Computed values

LiTl2FeCl6 (No. 14) | r2SCAN+U+rVV10 | D_calc 4.87 g cm⁻³
Pd2AgGa (No. 63) | r2SCAN meta-GGA | D_calc 10.67 g cm⁻³ | decomposition energy (negative if stable) 47 meV per atom | cohesive energy 3.91 eV per atom | electronic density of states at the Fermi level N(E_F) 0.28 per eV per atom
Li3Tc3Ir4Pd2 (P-6m2) | r2SCAN meta-GGA | D_calc 12.91 g cm⁻³ | cohesive energy 5.29 eV per atom | electronic density of states at the Fermi level N(E_F) 0.60 per eV per atom
Bi2MnGaO6 (No. 7) | r2SCAN+U+rVV10 | D_calc 8.23 g cm⁻³ | decomposition energy (negative if stable) 41 meV per atom
ZrBr (No. 166) | rev-vdW-DF2 | D_calc 5.70 g cm⁻³ | decomposition energy (negative if stable) -22 meV per atom | electronic density of states at the Fermi level N(E_F) 0.18 per eV per atom
LiYF4 (No. 63) | DFT (PBE) | D_calc 3.39 g cm⁻³ | decomposition energy (negative if stable) 110 meV per atom | cohesive energy 5.39 eV per atom; vs observed: LiYF4 (I41/a): density 3.968 g/cm³
CaO2H2 (No. 186) | DFT (PBE) | D_calc 2.36 g cm⁻³ | decomposition energy (negative if stable) 180 meV per atom | cohesive energy 4.24 eV per atom; vs observed: CaO2H2 (P-3m1): cohesive energy 2097.9 kJ/mol, or 4.3487 eV per atom (298 K, enthalpy of atomisation at 298.15 K); CaO2H2 (portlandite, P-3m1): density 2.23 g/cm³
NiAuAs2 (No. 164), no spin | r2SCAN meta-GGA | D_calc 9.89 g cm⁻³ | cohesive energy 3.54 eV per atom | electronic density of states at the Fermi level N(E_F) 0.38 per eV per atom
SmSF (No. 129) | r2SCAN meta-GGA | D_calc 6.45 g cm⁻³ | decomposition energy (negative if stable) -48 meV per atom; vs observed: density 6.49 g/cm³ (tetragonal PbFCl type, X-ray density)
Co2F5 (No. 8) | r2SCAN+U | D_calc 4.06 g cm⁻³ | decomposition energy (negative if stable) 87 meV per atom
BaB5C (No. 99) | DFT (PBE) | D_calc 4.65 g cm⁻³ | decomposition energy (negative if stable) 127 meV per atom | cohesive energy 6.11 eV per atom | electronic density of states at the Fermi level N(E_F) 0.12 per eV per atom
RhOCl (No. 59) | r2SCAN+rVV10 | D_calc 5.31 g cm⁻³ | decomposition energy (negative if stable) 86 meV per atom | cohesive energy 4.18 eV per atom